We ran r2SCAN+SOC on a neutral Ge monovacancy (V_Ge) in La₂MgGe₂ [P4/mbm] (simulation box of 30 atoms) and found that its density of states within about 0.4 eV of the Fermi level is 0.412 states/eV per atom.

When a substitutional Sr dopant (Sr_Bi) in rhombohedral bismuth [R-3m] (1 in every 32 substituted) is calculated with r2SCAN, the density of states within about 0.4 eV of the Fermi level is 0.256 states/eV per atom.